* Zn₄Al [R-3m, rhombohedral]: r2SCAN meta-GGA DOS near E_F (about ±0.2 eV) 0.269 states/eV per atom
* In₆Ga₂PtO₈ [Fm-3m, cubic], Pb atom occupying an In lattice site, 1-in-12 replacement: MS0 (remark: doubtful) total spin moment m_s of the cell 0.459 μ_B, largest on-site spin moment 0.079 μ_B
* CoPt₃Ni₂Al₆ [C2/m, monoclinic]: DFT-LDA (remark: not the ground state) DOS near E_F (about ±0.4 eV) 0.467 states/eV per atom, spin polarisation of the electronic states near the Fermi level -5.55 %, largest on-site spin moment 0.416 μ_B
* Mo₃Zn [Pm-3n, cubic]: HSE06 hybrid DFT DOS near E_F (about ±0.4 eV) 0.519 states/eV per atom
* Mg₅Rh₆Sn [Cmmm, orthorhombic], (010) surface, d_slab = 13.1 Å: vdW-DF-cx (remark: doubtful) DOS near E_F (about ±0.2 eV) 0.536 states/eV per atom
* U2Pd2Sn [P4/mbm], (100) surface, 11.2 Å film: DFT (PBEsol) ⟨d_NN⟩ 2.804 Å, film thickness (nucleus to nucleus) 9.489 Å, shortest interatomic distance 2.748 Å
* TiNiP [Pnma], (001) surface, 3.4 Å film: WC DOS near E_F (about ±0.2 eV) 1.242 states/eV per atom
* monoclinic LaVO₄, In atom occupying a vanadium lattice site, dopant: In, 25%: r2SCAN+D3(BJ)-ATM total spin moment m_s of the cell 2 μ_B, largest on-site spin moment 0.872 μ_B
* H₂I₃ [Fdd2, orthorhombic], Te atom occupying an I lattice site (site 1 of 2), 1-in-18 replacement: r2SCAN+D3(BJ) (remark: doubtful) DOS near E_F (about ±0.4 eV) 0.217 states/eV per atom
* Ti₄TaV₃N₄ [I4mm, tetragonal]: SevenNet-0 (machine-learned potential) Debye temperature from elastic constants 511.5 K
* Y₆BiP₂Te₃ [P-1, triclinic], Zr atom occupying an Y lattice site (next to 1 Bi, 2 P and 3 Te), 1-in-18 replacement: r2SCAN meta-GGA substitution energy E_sub 1.46 eV
* rock-salt CdS [Fm-3m], Fe substituting for Cd, 1 in 27: DFT (PBEsol) (remark: doubtful) substitution energy E_sub 1.09 eV